When an H atom (neighbours Zn at 1.75 Å (which has 3 O), In at 1.77 Å (4 O), Zn at 1.91 Å (4 O); nearest O at 2.44 and 2.64 Å) at an O vacancy holding one H (charge -1; as H on metal; the missing O was bonded to 1 In, 1 Ga and 2 Zn; nearest metals Zn at 1.3 Å, Ga at 1.9 Å, Zn at 1.9 Å, In at 2.6 Å and Ga at 3.2 Å) in amorphous InGaZnO4 quenched at 3 K/ps is calculated with r2SCAN (remark: such values missed their lab check, which had only other elements; a learned potential made the glass; it may ionize in a larger cell; metals trap two of the electrons, and in HSE06 such forms are almost never as stable as charge +1), the quadrupolar coupling C_Q(²H) is 0.054 MHz and the η_Q is 0.60. When an H atom (of a hydroxyl; nearest O at 1.003 and 1.67 Å; its O has Ga at 1.93 Å (which has 4 O), In at 2.28 Å (7 O)) at interstitial H (charge -1; as a hydroxyl; nearest metals Ga at 2.4 Å, In at 2.6 Å, Ga at 2.7 Å, Ga at 2.8 Å and Ga at 3.1 Å) in amorphous In-Ga oxide (In:Ga = 1:2) is calculated with HSE06 on r2SCAN geometries (remark: such values missed their lab check, which had only other elements; a learned potential made the glass; metals trap two of the electrons, and in HSE06 such forms are almost never as stable as charge +1; includes a lasting rearrangement of the glass), the quadrupolar coupling C_Q(²H) is 0.187 MHz and the η_Q is 0.05.